compound  space group  expt.  functional  remark  bulk modulus [GPa]
Co8 Cr1 Fe3  Cm, no. 8  -  MACE-MPA-0 (machine-learned potential)  -  161
As1 Ga6 P1 Sb4  C2, no. 5  -  DFT-PBEsol  -  58
Ag1 Ni1 Ti4  P4/mmm, no. 123  -  MACE-MPA-0 (machine-learned potential)  -  135
NbPdGe  Pnma  -  DFT-r2SCAN  -  188
LaPrNi4In2  C2/m  -  MACE-MPA-0 (machine-learned potential)  -  71
Cl3 I1 Pd1 Rb2  Amm2, no. 38  -  PET-MAD-S 1.6+D3(BJ) (machine-learned potential)  -  14
Mn2 Rh3 Sb1  P-3m1, no. 164  -  DFT-r2SCAN  -  186
Cd8 La2 Li1 Zn1  Pmm2, no. 25  -  PET-OMAD-S (machine-learned potential)  -  53
Bi1 Br1 Ca4 Te2  I4/mmm, no. 139  -  DFT-PBEsol  -  36
Cu4Sn3Bi  Pmm2  -  DFT-r2SCAN  -  86
PtAuAl2  P21/c  -  PET-OMat-S (machine-learned potential)  -  118
Al2 La1 Mg1 Pt2  P-3m1, no. 164  -  MACE-MPA-0 (machine-learned potential)  -  85
Co3 Ir1 Ru1  Imm2, no. 44  -  SevenNet-0 (machine-learned potential)  -  283
Ge1 Rh1 Te3  R-3, no. 148  -  rVV10  doubtful: it relaxed to a cell whose proportions differ from the given one's by over 8%  38
Fe2 Mn2 Ni3  R3m, no. 160  -  MACE-MPA-0 (machine-learned potential)  -  142
B1 P1  P42/mnm, no. 136  B1 P1 (F-43m): bulk modulus = 173 GPa  DFT-PBEsol  -  155
Mo3 N2  R-3m, no. 166  -  SevenNet-0 (machine-learned potential)  -  340
ZrMn2B2  I4/mmm  -  DFT-PBEsol  -  248
Pd1 Sn2 Sr1 Zn1  P4/nmm, no. 129  -  MACE-MPA-0 (machine-learned potential)  -  54
C1 Se5 Y6  C2/m, no. 12  -  DFT-PBEsol  -  86
Cs2 Mg1 Si1  Cmcm, no. 63  -  DFT-PBEsol  -  13
Al1 Co3  I4/mmm, no. 139  -  DFT-PBEsol  -  204
WRuCu2  P4/mmm  -  DFT-HSE06  -  232
Ca1 Cs4 F5  I4/m, no. 87  -  SevenNet-l3i5 (machine-learned potential)  -  15